We ran DFT-PBEsol on ordered Hf$_{1.5}$Ti$_{0.5}$Ni$_3$ [Amm2] and found that its mean atomic volume is 13.9 Å³ per atom. We ran DFT-r2SCAN on LiNbCoAl [F-43m] (-0.8% uniaxial deformation along [110]) and found that its mean atomic volume is 12.9 Å³ per atom. When CH$_3$F$_2$NOS [P-1] is calculated with HSE06+D3, the mean atomic volume is 11.5 Å³ per atom. We ran PET-OMat-S (machine-learned potential) on BaRh$_3$Zn$_2$ [P6/mmm] (under biaxial strain of -2.4% in the (0001) plane) and found that its mean atomic volume is 18.1 Å³ per atom.